Simulation summary

AlC$_2$Mo$_3$ MAX phase, (0001) in-plane biaxial strain of +1.2% / AM05 / density of states within about 0.4 eV of the Fermi level 0.726 states/eV per atom
Hf$_2$N$_3$V (space group P2/m, #10), (001) in-plane biaxial strain of +1.2% / DFT-PBEsol / density of states within about 0.4 eV of the Fermi level 0.431 states/eV per atom / spin polarisation near the Fermi level 20.69 % / largest spin moment on one atom 1.313 μB / energy relative to the unstrained cell 4.044 meV/atom / mean in-plane stress, positive in tension 5.407 GPa
CoNi3Si8 (space group Pm-3m), +2.25% shear strain between [001] and [110] / DFT-PBE (remark: doubtful) / density of states within about 0.4 eV of the Fermi level 0.191 states/eV per atom
Fe$_2$MnNi$_5$Pd$_4$ (space group P4mm, #99), -3.6% biaxial strain in (110), no Poisson relaxation / DFT-PBEsol / density of states within about 0.4 eV of the Fermi level 0.845 states/eV per atom / spin polarisation near the Fermi level -34.66 % / largest spin moment on one atom 3.365 μB / mean in-plane stress, positive in tension -21.25 GPa
Cr$_2$HfN$_4$W (space group P3m1, #156), -3% biaxial strain in (0001), no Poisson relaxation / DFT-r2SCAN (remark: doubtful) / density of states within about 0.4 eV of the Fermi level 0.471 states/eV per atom / energy relative to the unstrained cell 44.51 meV/atom / mean in-plane stress, positive in tension -26.16 GPa
Cu$_2$NiS$_3$ (space group P$\bar{6}$m2, #187) / DFT-PBE / density of states within about 0.4 eV of the Fermi level 0.627 states/eV per atom / spin polarisation near the Fermi level -9.75 % / largest spin moment on one atom 0.242 μB
Al$_2$As$_3$In$_4$N$_3$ (space group Cm, #8) / DFT (LDA) / density of states within about 0.4 eV of the Fermi level 0.183 states/eV per atom
IrNb$_2$O$_8$Ru (space group Cmmm, #65) / DFT-PBE / density of states within about 0.4 eV of the Fermi level 0.477 states/eV per atom / spin polarisation near the Fermi level -24.38 % / largest spin moment on one atom 0.619 μB
Re$_2$S$_7$SeSn$_2$ (space group Pm, #6) / PBE+D3(BJ) / density of states within about 0.4 eV of the Fermi level 0.363 states/eV per atom
BiC$_2$Ta (space group P3m1, #156) / optB88-vdW / density of states within about 0.4 eV of the Fermi level 0.335 states/eV per atom
TaMo5N6 (space group P3m1) / DFT-PBE / density of states within about 0.4 eV of the Fermi level 0.727 states/eV per atom
S$_4$Se$_3$Sn$_4$Te (space group P3m1, #156) / DFT (LDA) / density of states within about 0.4 eV of the Fermi level 0.171 states/eV per atom
FeNiSSe (space group Pmm2, #25), (001) in-plane biaxial strain of -2% / rev-vdW-DF2 / density of states within about 0.4 eV of the Fermi level 0.752 states/eV per atom / largest spin moment on one atom 1.844 μB / energy relative to the unstrained cell 5.353 meV/atom / mean in-plane stress, positive in tension -2.300 GPa
Mo$_2$N$_3$Nb (space group P6$_3$/mmc, #194) / DFT-PBEsol / density of states within about 0.4 eV of the Fermi level 0.435 states/eV per atom / energy relative to the P-3m1 order 2.286 meV/atom
Al$_9$NiTaTi (space group Fmm2, #42), using the TiTaNbAl$_9$ cell parameters / DFT-PBEsol / density of states within about 0.4 eV of the Fermi level 0.510 states/eV per atom
CoNi$_2$RuSi$_8$ (space group P4mm, #99), (100) in-plane biaxial strain of -4.5% / DFT-r2SCAN / density of states within about 0.4 eV of the Fermi level 0.271 states/eV per atom